DFT results

β-boron trioxide by derived from diffusion Monte Carlo on cohesion (with LDA's fixed nodes) and from the RPA on formation and cohesion (on r²SCAN's orbitals) → amount by which the random phase approximation underestimates the cohesive energy 0.40 eV atom⁻¹
ringwoodite (magnesium orthosilicate) by derived from diffusion Monte Carlo on cohesion (with LDA's fixed nodes) and from the RPA on formation and cohesion (on r²SCAN's orbitals) → amount by which the random phase approximation underestimates the cohesive energy 0.21 eV atom⁻¹
AlC4NSi4 (P3m1) by derived from diffusion Monte Carlo on cohesion (with LDA's fixed nodes) and from the RPA on formation and cohesion (on r²SCAN's orbitals) → amount by which the random phase approximation underestimates the cohesive energy 0.34 eV atom⁻¹
stishovite (silicon dioxide) by derived from diffusion Monte Carlo on cohesion (with LDA's fixed nodes) and from the RPA on formation and cohesion (on r²SCAN's orbitals) → amount by which the random phase approximation underestimates the cohesive energy 0.30 eV atom⁻¹
B2C2Mg (Pbcn) by derived from diffusion Monte Carlo on cohesion (with LDA's fixed nodes) and from the RPA on formation and cohesion (on r²SCAN's orbitals) → amount by which the random phase approximation underestimates the cohesive energy 0.38 eV atom⁻¹
MgB7 (magnesium heptaboride) (Imma) by derived from diffusion Monte Carlo on cohesion (with LDA's fixed nodes) and from the RPA on formation and cohesion (on r²SCAN's orbitals) → amount by which the random phase approximation underestimates the cohesive energy 0.38 eV atom⁻¹
B3C2MgN (C2/c) by derived from diffusion Monte Carlo on cohesion (with LDA's fixed nodes) and from the RPA on formation and cohesion (on r²SCAN's orbitals) → amount by which the random phase approximation underestimates the cohesive energy 0.38 eV atom⁻¹
Ba3(BO3)2 (barium orthoborate) (R-3c) by derived from diffusion Monte Carlo on cohesion (with LDA's fixed nodes) and from the RPA on formation and cohesion (on r²SCAN's orbitals) → amount by which the random phase approximation underestimates the cohesive energy 0.24 eV atom⁻¹